Simulation summary

Formula & Symmetry & Method & Remark & Mixing energy relative to BeAg2SiSe4 and BeNa2SiSe4 in the I-4 structure [meV atom⁻¹] \\
\hline
tetragonal BeNaAgSiSe4 & I-4 & r2SCAN+D4 & doubtful: it includes the strain energy of another functional's geometry & 15.26 \\